Simulation summary

Compound	System	Theory	Remark	Result
Al(CH3)2 adsorbed on the N(CH3)2-precovered Al-terminated Al3Ti(110) surface (3.6 N(CH3)2/nm²)	cell cross-section 1.4 nm^2	rev-vdW-DF2	this method missed its lab check on clean surfaces; the layer rearranges into a higher form than its reference, and a lower one may exist; an adsorbed state may be short-lived	formation energy (against Al(s), CH4(g) and H2(g)) 0.91 eV; change in adsorption energy from the clean surface (positive if weaker) 0.45 eV
one added water molecule (whole or as two hydroxyls) in amorphous In-Ga oxide (In:Ga = 1:5)	at a site beside a void where it rests at charge 0 as two hydroxyls, with O bonded to Ga at 1.92 Å, In at 2.15 Å, and O bonded to Ga at 1.95 Å, In at 2.18 Å, Fermi level at the conduction band minimum, against water vapour	r2SCAN meta-GGA	a learned potential made the glass; not checked against measurements, and a related check on crystals missed; without dispersion; one site in one model; includes a lasting rearrangement of the glass	formation energy (charge 0) -1.00 eV
interstitial fluorine in amorphous indium gallium oxide (In:Ga = 1:1)	site where it relaxes to a fluoride ion in the -1 charge state, F coordinated to two Ga (2.00, 2.13 Å) and one In (2.31 Å), Fermi level at the CBM, referenced to ½F2	HSE06 (relaxed in HSE06)	a learned potential made the glass; not checked against measurements; one site in one model; includes a lasting rearrangement of the glass	formation energy (charge -1) -3.11 eV
interstitial H close to the a-SiO2/(-201)-oriented β-Ga2O3 interface	5.2 Å into the β-Ga2O3 from interface 1, bonded to 1 O at charge +1, bonded to 1 Ga at charge -1, Fermi level at the VBM of β-Ga2O3, against H2 molecules	HSE06 hybrid DFT	one site in one model; the H stays a proton, with its electrons on the stack's own atoms; not checked against measurements	formation energy (charge 0) 1.76 eV
O2_i molecule in a-In-Ga-Zn-O at an In:Ga:Zn atomic ratio of 3:1:2	at a site beside a void where it rests at charge 0 as a triplet O2 molecule, O–Zn bonds of 2.27 Å and 2.13 Å, Fermi level at the conduction band minimum, against O2 gas	r2SCAN meta-GGA	a learned potential made the glass; not checked against measurements, and a related check on crystals missed; without dispersion; one site in one model; in a larger cell the conduction band may take its electrons; includes a lasting rearrangement of the glass	formation energy (charge -2) 0.17 eV
interfacial Si vacancy (V_Si) at SiO2/Si(001), model 3	Si region, 2.1 Å from interface no. 1, 4 Si in the site's first coordination shell, ε_F at the Si valence band top, atoms exchanged with elemental Si	r2SCAN meta-GGA	one site in one model; the defect moves or rebonds away from this site; its rebonding leaves an atom further out short of a bond; not checked against measurements	formation energy (charge -2) 3.63 eV
interstitial H near the interface of amorphous Y2O3 on amorphous SiO2	3.7 Å into the amorphous Y2O3 from interface 1, bonded to 1 O at charge +1, bonded to 3 Y at charge -1, Fermi level at the VBM of amorphous Y2O3, against H2 molecules	HISS	one site in one model; includes a wider rearrangement of the stack; the H stays a proton, with its electrons on the stack's own atoms; not checked against measurements	formation energy (charge 0) 1.77 eV
SiHBr* on ScSi(010) (Sc/Si termination, cell with c < a < b)	-	r2SCAN+rVV10//rev-vdW-DF2	the same calculation in rev-vdW-DF2 missed its lab check; some starts fell apart, so it may be short-lived	formation energy (against SiH4(g), HBr(g) and H2(g)) -1.69 eV
V_O near the interface of orthorhombic HfO2 with its (100) face on amorphous Al2O3	0.8 Å into the orthorhombic HfO2 from interface 1, at a site bonded to 1 Al + 2 Hf, Fermi level at the VBM of orthorhombic HfO2, against O2 molecules	HISS	one site in one model; not checked against measurements	formation energy (charge +2) -3.69 eV; formation energy (charge +1) 1.52 eV; formation energy (charge 0) 6.88 eV; formation energy (charge -1) 13.19 eV; formation energy (charge -2) 19.56 eV
CCHCHCHC(ads) on (Al,Ir)-terminated IrAl(110) with preadsorbed Al (15.6 nm⁻²)	cell cross-section 1.02 nm^2	optB88-vdW//rev-vdW-DF2	the same calculation in rev-vdW-DF2 missed its lab check on clean surfaces	formation energy (against CH4(g) and H2(g)) 5.70 eV; change in adsorption energy from the clean surface (positive if weaker) -0.06 eV
Cp adsorbed on Ni/Si-terminated NiSi(111) precovered with 10.4 O per nm²	1.16 nm² cell	RPBE//rev-vdW-DF2	the same calculation in rev-vdW-DF2 missed its lab check on clean surfaces; the layer has a lower arrangement that the search missed; the search may have missed a lower arrangement of the layer; may include a further rebuilding of the surface	formation energy (against CH4(g) and H2(g)) 7.57 eV; change in adsorption energy from the clean surface (positive if weaker) 1.64 eV
COOH* on CO-precovered Ru(10-15), 8.9 CO nm⁻²	cell cross-section 1.35 nm^2	rev-vdW-DF2	this method missed its lab check on clean surfaces; the layer rearranges into a higher form than its reference, and a lower one may exist; the search may have missed a lower arrangement of the layer	formation energy (against H2O(g), CH4(g) and H2(g)) 1.35 eV; change in adsorption energy from the clean surface (positive if weaker) 0.59 eV